DFT results

rhombohedral K2SnO6H6 in R-3, No. 148, at 300 K by r²SCAN → percent of heat-carrying phonon scattering due to four-phonon processes 10, off-diagonal contribution to lattice thermal conductivity in percent 10
rhombohedral CrSc3Na4Se8 in R-3m, No. 166 by r2SCAN with spin–orbit coupling → MCA constant 0.0030 MJ/m³, magnetocrystalline anisotropy energy 0.0068 meV per magnetic atom
rhombohedral Cr2S3O12 in R-3, No. 148, at 600 K by r2SCAN+U → upper cut-off frequency enclosing 50% of the integrated spectral thermal conductivity κ(ω) for 100 nm grains 76 cm⁻¹, upper cut-off frequency enclosing 90% of the integrated spectral thermal conductivity κ(ω) for 100 nm grains 274 cm⁻¹
rhombohedral SnAlSe in R-3m, No. 166, conduction electrons by HSE06 with spin–orbit coupling → Seebeck coefficient S at T = 600 K and doping concentration 1e+18 cm⁻³ -19 uV/K
Ti4CoRh in P4/mmm by r²SCAN → number of interstitial electrons per formula unit 0.37
tetragonal Hf3Ba4O10 in I4/mmm, No. 139, substitutional La on the Ba site (La_Ba), site 4e at 0 0 0.3, in the growth that favours it most by r2SCAN with HSE06 band edges (remark: further charges may be stable) → defect formation energy at mid-gap -0.91 eV
MgIrCuZn in Pmmm by r²SCAN → main component Vzz of the EFG tensor at Ir 9.22 ×10²¹ V/m², (Vxx − Vyy)/Vzz at the Ir site 0.76
triclinic AgSr2F6 in P-1, No. 2 by r²SCAN → conduction-band effective mass 30.00 m_e
HgZnNi2F8 in Cmmm by r2SCAN+U → main component Vzz of the EFG tensor at Hg 11.4 ×10²¹ V/m², (Vxx − Vyy)/Vzz at the Hg site 0.09, Hg quadrupolar coupling constant CQ (absolute value) 107 MHz, highest zero-field quadrupole resonance frequency of the Hg nuclei 53.3 MHz
monoclinic AuMnBr6 in C2/m, No. 12 by r2SCAN+U+rVV10 → Au quadrupolar coupling constant CQ (absolute value) 61.4 MHz, highest zero-field quadrupole resonance frequency of the Au nuclei 30.7 MHz
orthorhombic CuAc2CeS5 in Cmc21, No. 36 by r²SCAN → ⟨q_Bader⟩(Ce) 1.84 e, ⟨q_Bader⟩(Cu) 0.42 e, ⟨q_Bader⟩(Ac) 2.07 e, ⟨q_Bader⟩(S) -1.28 e
CaSnO3 in R-3, N on O's site by r2SCAN with HSE06 band edges → emission linewidth at 300 K for hole capture by the -1 charge state 0.60 eV
hexagonal Cr3TeO8 in P63mc, No. 186 by r2SCAN with spin–orbit coupling → magnetocrystalline anisotropy energy -0.080 meV per magnetic atom
monoclinic Cu3K2P4O12F4 in P21/c, No. 14, at 300 K by r²SCAN → percent of heat-carrying phonon scattering due to four-phonon processes 12, off-diagonal contribution to lattice thermal conductivity in percent 41
Zr5FeAu2 in Pbam by r²SCAN → stabilization energy of the best altermagnetic state over the best competing magnetic state 1.6 meV per magnetic atom
Ca6Co(CN2)2N3 in P21212, at 300 K by r²SCAN → median vg (heat carriers, lowest-κ direction) 2.1 km s⁻¹